rev-vdW-DF2 gives adsorbed RuF4 on the Al-terminated (100) surface of RuAl at a preadsorbed Al coverage of 9.3 atoms nm⁻² (slab area 1.07 × 10⁻¹⁴ cm² per cell) (remark: this method missed its lab check on clean surfaces; an adsorbed state may be short-lived) an energy of adsorption (negative = exothermic) of -6.78 eV and a shift in adsorption energy vs. the clean surface (positive if weaker) of 1.60 eV.
ωB97M-V//r²SCAN+rVV10 gives CO2 adsorbate on Si(110) with a complete Si–H termination layer (undissociated, 0.80 molecules/nm²) (remark: not checked against measurements) an adsorption energy, defined as E(adsorbate/surface) − E(surface) − E(free adsorbate) of -0.16 eV.
vdW-DF2 gives adsorbed NH3 on bare Nb(110) (undissociated, 0.81 molecules/nm²) (remark: the same calculation in r2SCAN+rVV10 missed its lab check) an adsorption energy, defined as E(adsorbate/surface) − E(surface) − E(free adsorbate) of -0.79 eV.
rev-vdW-DF2 gives adsorbed HF on bare Ag(111) (undissociated, 0.87 molecules/nm²) (remark: the same calculation in r2SCAN+rVV10 missed its lab check) an adsorption energy, defined as E(adsorbate/surface) − E(surface) − E(free adsorbate) of -0.15 eV.
ωB97M-V//r²SCAN+rVV10 predicts that Mo(CO)6 on the Ge(100)-(2×1):H surface, one H on every dimer atom (undissociated, 0.78 molecules/nm²) (remark: not checked against measurements) has an adsorption energy, defined as E(adsorbate/surface) − E(surface) − E(free adsorbate) of -0.53 eV.
rev-vdW-DF2 gives H2O adsorbed on Mo(110), with half a layer of O in threefold hollows (2×1) (coverage 0.89 per nm², intact) (remark: not checked against measurements) an adsorption energy, defined as E(adsorbate/surface) − E(surface) − E(free adsorbate) of -0.67 eV.
RPBE-D3//r²SCAN+rVV10 gives MeOH adsorbed on fluorinated monoclinic HfO2(001), with 7.6 bridging F per nm² (undissociated, 0.95 molecules/nm²) (remark: not checked against measurements; one of several forms of this termination; the surface is metastable, as it has a lower form) an adsorption energy, defined as E(adsorbate/surface) − E(surface) − E(free adsorbate) of -1.19 eV.
r²SCAN+rVV10 predicts that MeSH adsorbed on TiN(111), with a full layer of NH in the places of the next N (undissociated, 1.08 molecules/nm²) (remark: not checked against measurements; an idealized termination) has an adsorption energy, defined as E(adsorbate/surface) − E(surface) − E(free adsorbate) of -0.34 eV.